With transition-state theory on RPBE//r2SCAN+rVV10, we obtain for the etch step (*Si)Si(OH)3 + HCl(g) → *SiH + SiCl(OH)3(g) (HCl breaking the last Si-Si back bond) on Si(111), with one H on each top Si atom (1.15 nm² cell) (remark: r2SCAN+rVV10 missed its lab check on barriers) a log10 of the reaction rate per free site in s⁻¹ from the gas phase at 1 Torr and 25 °C of -22.3, a log10 of the reaction rate per free site in s⁻¹ from the gas phase at 1 Torr and 250 °C of -12.0 and a log10 of the reaction rate per free site in s⁻¹ from the gas phase at 1 Torr and 600 °C of -6.5. With transition-state theory on rev-vdW-DF2//r2SCAN+rVV10, we obtain for the reaction O-H* + SiMeCl3 → O-SiMeCl2* + HCl (first ligand exchange) on (101) face of α-cristobalite (SiO₂) bearing 4.9 single silanols (≡Si–OH) per square nanometre (1.63 nm² cell) (remark: r2SCAN+rVV10 missed its lab check on barriers) a log10 of the reaction rate per free site (s⁻¹) from the gas phase at 1 Torr and 100 °C of -5.6, a log10 of the reaction rate per free site (s⁻¹) from the gas phase at 1 Torr and 200 °C of -4.4, a log10 of the reaction rate per free site (s⁻¹) from the gas phase at 1 Torr and 300 °C of -3.6, a log10 of the reaction rate per free site (s⁻¹) from the gas phase at 1 Torr and 400 °C of -3.0, a log10(k_f/s⁻¹) at 100 °C starting from the adsorbed pre-reaction complex of 0.5 and a log10(k_f/s⁻¹) at 200 °C starting from the adsorbed pre-reaction complex of 2.8. With transition-state theory on rev-vdW-DF2//r2SCAN+rVV10, we obtain for the reaction Si2H6(g) → Si2H5* + H* (dissociative adsorption) at the two atoms of one dimer (bare Si and bare Si) on clean Si₀.₅Ge₀.₅(001)-(2×1) with a_in-plane = a_Si (ε = −2.0%) (2.36 nm² cell) (remark: r2SCAN+rVV10 missed its lab check on barriers; one random arrangement of the alloy) a log10 of the reaction rate per free site in s⁻¹ from the gas at 1 Torr and 400 °C of 2.7, a log10 of the reaction rate per free site in s⁻¹ from the gas at 1 Torr and 600 °C of 2.4, a log10 of the reaction rate per free site in s⁻¹ from the gas at 1 Torr and 800 °C of 2.2, a log10 of the reaction rate per free site in s⁻¹ from the gas at 1 Torr and 1000 °C of 2.1, a lg(k/s⁻¹), adsorbed state → TS, at 400 °C of 10.2 and a lg(k/s⁻¹), adsorbed state → TS, at 600 °C of 10.5. Calculations on the reaction Ge-H* + InMe3 → Ge-InMe2* + CH4 (ligand exchange on a hydrogen-ended surface) on Ge(100) (2×1) surface with two H per dimer, one on each dimer atom (1.28 nm² cell) with transition-state theory on HSE06-D3(BJ)//r2SCAN+rVV10 (remark: not checked against measurements) yield a log10 of the reaction rate per free site in s⁻¹ from the gas at 1 Torr and 100 °C of -3.3, a log10 of the reaction rate per free site in s⁻¹ from the gas at 1 Torr and 200 °C of -2.6, a log10 of the reaction rate per free site in s⁻¹ from the gas at 1 Torr and 300 °C of -2.1, a log10 of the reaction rate per free site in s⁻¹ from the gas at 1 Torr and 400 °C of -1.7, a lg(k/s⁻¹), adsorbed state → TS, at 100 °C of 0.7 and a lg(k/s⁻¹), adsorbed state → TS, at 200 °C of 3.2. Calculations on the reaction SiCl2(g) + Cl* → SiCl3* (insertion in a surface bond) at a surface Si atom on Cl-covered Si(001)-2×1, with one C atom just under the site (2.36 nm² cell) with transition-state theory on ωB97M-V//r2SCAN+rVV10 with a CCSD(T) cluster correction (remark: not checked against measurements) yield a log10 of the reaction rate per free site in s⁻¹ from the gas at 1 Torr and 400 °C of -0.9, a log10 of the reaction rate per free site in s⁻¹ from the gas at 1 Torr and 600 °C of -0.4, a log10 of the reaction rate per free site in s⁻¹ from the gas at 1 Torr and 800 °C of -0.1, a log10 of the reaction rate per free site in s⁻¹ from the gas at 1 Torr and 1000 °C of 0.2, a lg(k/s⁻¹), adsorbed state → TS, at 400 °C of 7.8 and a lg(k/s⁻¹), adsorbed state → TS, at 600 °C of 8.6. Calculations on the etch step (*N)2(*NH)Si(NH2) + H2O(g) → (*N)(*NH)Si(NH2)(OH) + *NH (H2O breaking the Si-N back bond (to *N)) on a-Si₃N₄ (NH₂ areal density = 4.3 nm⁻², NH areal density = 4.3 nm⁻²) (at the Si that starts bonded to N at 1.71, N at 1.71, N at 1.81 and N at 1.85 Å, whose 1.85 Å bond breaks, 1.16 nm² cell) with transition-state theory on r2SCAN+rVV10 (remark: this method missed its lab check on barriers; a higher saddle may lie on the way; its edge-sharing tetrahedra may be unusually reactive; one patch of a glass that a learned potential made; one site of one small amorphous model; the surface is metastable, as it has a lower form) yield a log10 of the reaction rate per free site in s⁻¹ from the gas phase at 1 Torr and 250 °C of -6.4, a log10 of the reaction rate per free site in s⁻¹ from the gas phase at 1 Torr and 600 °C of -3.3, a log₁₀[k(25 °C)/s⁻¹] for reaction from the adsorbed complex of -12.5, a log₁₀[k(250 °C)/s⁻¹] for reaction from the adsorbed complex of -2.1 and a log₁₀[k(600 °C)/s⁻¹] for reaction from the adsorbed complex of 3.4.